First-principles data

HSE06-D3(BJ) on r2SCAN+rVV10 geometries gives one H2 molecule on free-standing graphene with a single C vacancy (remark: r2SCAN+rVV10 missed its lab check on the few such cases measured; one such state, which may not be the lowest) an energy relative to the free gas (dissociated and chemisorbed) of -3.47 eV. r2SCAN+rVV10 gives a single He atom on freestanding graphene with one N-substituted nanopore (six-carbon ring removed, all 6 rim C atoms replaced) (remark: r2SCAN+rVV10 missed its lab check on the few such cases measured) an energy relative to the free gas (at the transition state for passing through) of 0.063 eV, an adsorption energy (in its physisorption well, negative if bound) of -0.020 eV and a barrier to pass through the sheet from its physisorption well of 0.083 eV.